Calculated properties

| compound | system | functional | remark | result |
|---|---|---|---|---|
| reaction Ir(MeCp)(cod)* → Ir(cyclo[CCH2CH2CHCHCH2CH2CH])(MeCp)* + H* on Ir(111) precovered with 3.7 N per nm² | 1.61 nm² cell, cod: 1,5-cyclooctadiene | harmonic transition-state theory on r2SCAN+rVV10//rev-vdW-DF2 | the same calculation in rev-vdW-DF2 missed its lab check on clean surfaces' barriers; an adsorbate's ring lies on the surface, and has nearly left its metal | log10 of the backward rate constant in site⁻¹ s⁻¹ at 300 °C and unit coverages -8.7 |
| reaction Ru(C2H5)Cp(CO)2* + O* → Ru(C2H4)Cp(CO)2* + OH* on Ru(10-11) | - | harmonic transition-state theory on rev-vdW-DF2 | this method missed its lab check on barriers; a ligand is bound by another atom than usual; an adsorbate's ring lies on the surface, and has nearly left its metal; the barrier may be far too high, as the path may not begin at the reactant's lowest pose; only an estimate, as no saddle converged; further bonds break past the saddle | log10 of the backward rate constant in site⁻¹ s⁻¹ at 300 °C and unit coverages -7.0 |
| splitting of CHCC* into CH* + C2* on the mixed silicon/titanium-terminated Ti$_5$Si$_3$(0001) surface | - | harmonic transition-state theory on rev-vdW-DF2 | this method missed its lab check on barriers; the program warned about an electronic state; an adsorbed atom has sunk below the surface | log10 of the backward rate constant in site⁻¹ s⁻¹ at 300 °C and unit coverages -14.4 |
| RhCl(CO)$_2$* + Zn* -> Rh(CO)$_2$* + ZnCl* on Rh (111) | - | harmonic transition-state theory on RPBE//rev-vdW-DF2 | a ligand is bound by another atom than usual; close to its periodic image, so may depend on the cell's size; a lower path, on which other bonds change too, may exist | log10 of the backward rate constant in site⁻¹ s⁻¹ at 300 °C and unit coverages 8.0 |
| bond cleavage in adsorbed SiH$_3$N(C(CH$_3$)(NCH(CH$_3$)$_2$))(CH(CH$_3$)$_2$) yielding the adsorbates SiH$_2$N(C(CH$_3$)(NCH(CH$_3$)$_2$))(CH(CH$_3$)$_2$) and H on CoSi$_2$(110) with mixed Co/Si termination | - | harmonic transition-state theory on RPBE//rev-vdW-DF2 | it probably has a faster way to split | log10 of the backward rate constant in site⁻¹ s⁻¹ at 300 °C and unit coverages 0.1; base-10 logarithm of the reactive sticking coefficient at 300 °C -21.1 |
| the reaction Si2H6* → SiH3SiH2* + H* on Co/Si-terminated CoSi(100) precovered with 2.6 acac per nm² | 1.56 nm² cell, acac: acetylacetonate | harmonic transition-state theory on RPBE//rev-vdW-DF2 | - | log10 of the backward rate constant in site⁻¹ s⁻¹ at 300 °C and unit coverages 8.8; log10 of the probability of reaction per impinging gas molecule at 300 °C, provided the layer does not block it -7.9 |
| reaction Co(CH3C(O)CHC(CH2)O)(acac)2* → Co(acac)2* + CH3C(O)CHC(CH2)O* on Al/Co-terminated CoAl(110) | acac: acetylacetonate | harmonic transition-state theory on RPBE//rev-vdW-DF2 | the program warned about an electronic state; close to its periodic image, so may depend on the cell's size; no saddle was found on the path | log10 of the backward rate constant in site⁻¹ s⁻¹ at 300 °C and unit coverages 0.8 |
| reaction Ni(CH2CHCH2)(Cp)* → Ni(cyclo[CCHCHCHCH])(CH2CHCH2)* + H* on Al/Ni-terminated NiAl(110) precovered with 12.8 Al per nm² | simulation cell of 0.94 nm² in the surface plane | harmonic transition-state theory on RPBE//rev-vdW-DF2 | the surface itself rearranges; an adsorbate's ring lies on the surface, and has nearly left its metal; an adsorbed state may be short-lived; a lower path, on which other bonds change too, may exist | log10 of the backward rate constant in site⁻¹ s⁻¹ at 300 °C and unit coverages -5.9 |
| Si$_2$H$_6$* → SiH$_3$SiH$_2$* + H* on the Si-terminated Mo$_3$Si(110) surface with 3.7 N(CH$_3$)$_2$/nm² preadsorbed | simulation cell of 1.35 nm² in the surface plane | harmonic transition-state theory on optB88-vdW//rev-vdW-DF2 | the same calculation in rev-vdW-DF2 missed its lab check on clean surfaces' barriers; the layer rearranges into a higher form than its reference, and a lower one may exist; an adsorbate has partly split; the saddle has no imaginary mode on a rigid slab; the search may have missed a lower arrangement of the layer | log10 of the backward rate constant in site⁻¹ s⁻¹ at 300 °C and unit coverages 9.1 |
| the reaction SiH3CH3* → CH3* + SiH3* on Si-terminated TaSi2(10-12) precovered with 7.9 CH3 per nm² | 1.53 nm² cell | harmonic transition-state theory on r2SCAN+rVV10//rev-vdW-DF2 | the same calculation in rev-vdW-DF2 missed its lab check on clean surfaces' barriers; the surface itself rearranges; the layer rearranges into a higher form than its reference, and a lower one may exist; the layer has a lower arrangement that the search missed; the barrier may be too high, as the path starts above the reactants' lowest state; counts from the reactant's rearranged layer; the top may be too high, as its layer is in a higher form than the reactant's; further bonds break past the saddle | log10 of the backward rate constant in site⁻¹ s⁻¹ at 300 °C and unit coverages -6.2 |
| Cl-transfer step from adsorbed Al(CH$_3$)$_3$Cl to the Ni(111) surface, Al(CH$_3$)$_3$Cl* → Al(CH$_3$)$_3$* + Cl* | - | harmonic transition-state theory on RPBE//rev-vdW-DF2 | further bonds break past the saddle | log10 of the backward rate constant in site⁻¹ s⁻¹ at 300 °C and unit coverages 7.8 |
| Si$_3$H$_8$* → SiH$_3$SiH$_2$* + SiH$_3$* on the (111) face of NiSi, Ni/Si-terminated, with 8.6 CO nm⁻² preadsorbed | simulation cell of 1.16 nm² in the surface plane | harmonic transition-state theory on rev-vdW-DF2 | this method missed its lab check on clean surfaces' barriers; the surface itself rearranges; the layer rearranges into a higher form than its reference, and a lower one may exist; the barrier may be too high, as the path starts above the reactants' lowest state | log10 of the backward rate constant in site⁻¹ s⁻¹ at 300 °C and unit coverages -14.8 |
| reaction Hf(CH3)2Cp2* → Hf(cyclo[CCHCHCHCH])(CH3)2(Cp)* + H* on Hf/N-terminated HfN(100) | - | harmonic transition-state theory on r2SCAN+rVV10//rev-vdW-DF2 | the same calculation in rev-vdW-DF2 missed its lab check on barriers; the saddle has no imaginary mode on a rigid slab | log10 of the backward rate constant in site⁻¹ s⁻¹ at 300 °C and unit coverages -11.4; base-10 logarithm of the reactive sticking coefficient at 300 °C 0.0 |
| the reaction CH3OH* → CH2OH* + H* on Mo(110) precovered with 2.9 (CH3)3CN per nm² | 1.75 nm² cell | harmonic transition-state theory on RPBE//rev-vdW-DF2 | - | log10 of the backward rate constant in site⁻¹ s⁻¹ at 300 °C and unit coverages 1.2; log10 of the probability of reaction per impinging gas molecule at 300 °C, provided the layer does not block it -16.2 |
| Si$_3$H$_8$* → SiH$_3$SiHSiH$_3$* + H* on the Si-terminated NiSi$_2$(111) surface with 5.2 CH$_2$CHCH$_2$/nm² preadsorbed | simulation cell of 1.15 nm² in the surface plane | harmonic transition-state theory on RPBE//rev-vdW-DF2 | the surface itself rearranges; the layer has a lower arrangement that the search missed; the layer rearranges into a lower form than its reference; the search may have missed a lower arrangement of the layer; the barrier may be too low, as DFT didn't follow the whole path | log10 of the backward rate constant in site⁻¹ s⁻¹ at 300 °C and unit coverages 10.0 |
| the reaction Al(CH3)2Cl* + Ti(CH3)Cl3* → Al(CH3)2Cl2* + Ti(CH3)Cl2* on Al-terminated Al3Ti(110) | - | harmonic transition-state theory on RPBE//rev-vdW-DF2 | further bonds break past the saddle | log10 of the backward rate constant in site⁻¹ s⁻¹ at 300 °C and unit coverages 2.8 |